Ba3HfTa4O15 [Pc] by r²SCAN => stiffness matrix element C44 89.3 GPa, stiffness matrix element C55 73.1 GPa, stiffness matrix element C66 77.0 GPa, stiffness matrix element C15 -6.7 GPa, stiffness matrix element C25 0.7 GPa, stiffness matrix element C35 -0.3 GPa